Simulation summary

crystal & space group & case & method & remark & net spin magnetization integrated over the cell [Bohr magnetons] & maximum atom-resolved spin moment [Bohr magnetons] \\
\hline
monoclinic CdHgSTe & No. 3 & Bi$_{\mathrm{Te}}$ defect (next to 2 Cd and 2 Hg), sublattice concentration 1/6 & DFT (PBE) & doubtful & 0.158 & 0.031 \\